## orthorhombic CaCu₆In₆(010) surface in Immm
RPBE results
remark: relaxed again to a volume 8% larger than its try's
RPBE E_ad(COOH): -0.53 eV
RPBE E_ad(HCOO): -2.41 eV
ΔE_COOH* − ΔE_HCOO* calculated with RPBE: 1.881 eV

## GdCd2Sn in P4/mmm, (111) surface, slab: large
RPBE results
RPBE E_ad(COOH): -0.80 eV
RPBE E_ad(HCOO): -2.03 eV
ΔE_COOH* − ΔE_HCOO* calculated with RPBE: 1.232 eV